We ran r2SCAN meta-GGA on Ba(ClO3)2 [Fdd2] (remark: signs depend on the cell's orientation) and found that its electrooptic constant r33 is -2.44 pm/V, its electrooptic constant r42 is 1.55 pm/V, its electrooptic constant r51 is 1.35 pm/V, its electrooptic constant r23 is 0.92 pm/V and its electrooptic constant r13 is -0.45 pm/V. We ran r2SCAN meta-GGA on As1 P1 Sn1 Zn1 [Cc, No. 9] (remark: signs depend on the cell's orientation) and found that its electrooptic constant r62 is -0.09 pm/V, its electrooptic constant r53 is 0.07 pm/V, its electrooptic constant r31 is 0.03 pm/V and its electrooptic constant r21 is 0.01 pm/V. We ran r2SCAN meta-GGA on La2 O4 [Amm2, No. 38] (remark: signs depend on the cell's orientation) and found that its electrooptic constant r13 is 2.96 pm/V, its electrooptic constant r42 is -1.44 pm/V, its electrooptic constant r33 is 1.37 pm/V, its electrooptic constant r51 is 1.20 pm/V and its electrooptic constant r23 is 0.28 pm/V. When As6 O11 Sr2 [P1, No. 1] is calculated with r2SCAN meta-GGA (remark: signs depend on the cell's orientation), the electrooptic constant r23 is -2.12 pm/V, the electrooptic constant r32 is -1.94 pm/V, the electrooptic constant r42 is -1.46 pm/V, the electrooptic constant r33 is -1.38 pm/V, the electrooptic constant r22 is -1.36 pm/V and the electrooptic constant r61 is 1.26 pm/V.